At the r²SCAN level, LuFe4Ge2 (space group P42/mnm) shows a ρ × λ (worst axis) of 20.2 ×10⁻¹⁶ Ω m² and a current spin polarization of 44 %.
At the r²SCAN level, Sc2MgAg (space group P4/mmm) shows a ρ × λ (worst axis) of 44.7 ×10⁻¹⁶ Ω m².
According to r²SCAN, La2CoCu (space group Amm2) has a ρ × λ (worst axis) of 41.3 ×10⁻¹⁶ Ω m².
At the r²SCAN level, YAg6Si2 (space group P4/mmm) shows a ρ × λ (worst axis) of 15.9 ×10⁻¹⁶ Ω m².
At the r²SCAN level, V7Mo3Cr2 (space group I4/mmm) shows a ρ × λ (worst axis) of 14.5 ×10⁻¹⁶ Ω m² and a current spin polarization of 10 %.
At the r²SCAN level, Sr3BiO6 (space group P21/c) shows a ρ × λ (worst axis) of 195 ×10⁻¹⁶ Ω m² and a current spin polarization of -100 %.
At the r²SCAN level, Mg2Au2Sb (space group P4/mbm) shows a ρ × λ (worst axis) of 16.0 ×10⁻¹⁶ Ω m².
According to r2SCAN+rVV10, Y6SnGe2Se3 (space group C2/m) has a ρ × λ (worst axis) of 70.6 ×10⁻¹⁶ Ω m².
According to r²SCAN, ScMg2Pt9 (space group P4/mmm) has a ρ × λ (worst axis) of 11.8 ×10⁻¹⁶ Ω m².
According to r²SCAN, EuPd2In7 (space group I4/mmm) has a ρ × λ (worst axis) of 25.7 ×10⁻¹⁶ Ω m².
According to r²SCAN, Ga6Al7 (space group C2/m) has a ρ × λ (worst axis) of 8.65 ×10⁻¹⁶ Ω m².
At the r2SCAN+rVV10 level, La3SbTe2 (space group P-3m1) shows a ρ × λ (worst axis) of 21.2 ×10⁻¹⁶ Ω m².
According to r2SCAN+U, Cu3Ni2RhO6 (space group C2/m) has a ρ × λ (worst axis) of 32.3 ×10⁻¹⁶ Ω m² and a current spin polarization of 100 %.
At the r²SCAN level, Mg5PdSn (space group P4/mmm) shows a ρ × λ (worst axis) of 17.1 ×10⁻¹⁶ Ω m².
According to r²SCAN, Nb2Fe3Ru (space group P63/mmc) has a ρ × λ (worst axis) of 26.2 ×10⁻¹⁶ Ω m².
According to r²SCAN, YNp5P6 (space group C2/m) has a ρ × λ (worst axis) of 53.9 ×10⁻¹⁶ Ω m² and a current spin polarization of -13 %.
According to r²SCAN, V2WCr6 (space group R-3) has a ρ × λ (worst axis) of 14.1 ×10⁻¹⁶ Ω m².
At the r²SCAN level, LiAcIr2Ga2 (space group P-3m1) shows a ρ × λ (worst axis) of 22.1 ×10⁻¹⁶ Ω m².
According to r²SCAN, LaGa2Al2 (space group P4/nmm) has a ρ × λ (worst axis) of 19.2 ×10⁻¹⁶ Ω m².
According to r²SCAN, Zr3ZnAl (space group Cmcm) has a ρ × λ (worst axis) of 62.1 ×10⁻¹⁶ Ω m².
At the r²SCAN level, TiTa14Nb (space group Cmmm) shows a ρ × λ (worst axis) of 7.58 ×10⁻¹⁶ Ω m².
According to r²SCAN, Sc4Ag3Al (space group R-3m) has a ρ × λ (worst axis) of 15.9 ×10⁻¹⁶ Ω m².
At the r²SCAN level, Cu9S5 (space group R-3m) shows a ρ × λ (worst axis) of 75.5 ×10⁻¹⁶ Ω m².
At the r²SCAN level, Zr2IrCu (space group Pmc21) shows a ρ × λ (worst axis) of 29.9 ×10⁻¹⁶ Ω m².
At the r²SCAN level, Mg6PtZn (space group I4/mmm) shows a ρ × λ (worst axis) of 15.9 ×10⁻¹⁶ Ω m².
According to r²SCAN, SrRhSb (space group Pnma) has a ρ × λ (worst axis) of 24.6 ×10⁻¹⁶ Ω m².
According to r²SCAN, Mg2IrBi (space group P4/mmm) has a ρ × λ (worst axis) of 16.0 ×10⁻¹⁶ Ω m².
According to r²SCAN, Ti4ZnGeN2 (space group P-6m2) has a ρ × λ (worst axis) of 45.5 ×10⁻¹⁶ Ω m².
At the r²SCAN level, Hf2TaZn6 (space group P6/mmm) shows a ρ × λ (worst axis) of 18.9 ×10⁻¹⁶ Ω m².
At the r²SCAN level, Y2GeSi (space group P21/m) shows a ρ × λ (worst axis) of 71.4 ×10⁻¹⁶ Ω m².
According to r²SCAN, MgAu3Zn3 (space group R-3) has a ρ × λ (worst axis) of 16.7 ×10⁻¹⁶ Ω m².
At the r²SCAN level, HfCr3Pt12 (space group P4/mmm) shows a ρ × λ (worst axis) of 16.3 ×10⁻¹⁶ Ω m² and a current spin polarization of 5 %.